Simulation summary

HSE06 on r2SCAN+rVV10 geometries predicts that a vacuum-separated Hf0.5Zr0.5O2 (010) slab containing 6 cation layers and constructed from the monoclinic structure (space group P21/c) (1×2 slab model, Hf and Zr on alternating atomic planes, nothing adsorbed) (remark: not checked against measurements; the k-mesh can miss a band edge) has an EA (bulk band edge, mean of both faces) of 3.56 eV.
r2SCAN+rVV10 gives a vacuum-separated HfO2 (010) slab containing 2 cation layers and constructed from the monoclinic structure (space group P21/c) (unpassivated) (remark: not checked against measurements; it may have no barrier to the lower form; only metastable; the k-mesh can miss a band edge) an EA (bulk band edge, mean of both faces) of 2.85 eV.
r2SCAN+rVV10 gives a freestanding (101)-oriented ZrO2 thin film 8 cation layers thick, cut from the ferroelectric orthorhombic Pca2_1 phase (P along c, adsorption of 1 NH2⁻ on the P+ surface and 1 H⁺ on the P− surface per 37 Å²) (remark: not checked against measurements; sensitive to the arrangement of H; the k-mesh can miss a band edge) an electron affinity from the bulk CBM at the positive polar surface of 1.96 eV and an EA (bulk band edge, negative polar face) of 1.79 eV.
one-shot HSE06 on r2SCAN+rVV10 orbitals and geometries predicts that a free-standing (100)-cut membrane of rutile-structured TiO2 (P42/mnm) comprising 6 cationic layers (3 adsorbed NH3 per face in a 2×2 cell (54 Å²)) (remark: not checked against measurements; sensitive to the arrangement of H; one-shot gaps come out too wide in this compound; the k-mesh can miss a band edge) has an E_vac − E_CBM averaged over both faces of 1.58 eV and a theoretical energy band gap (counting any surface states) of 4.13 eV.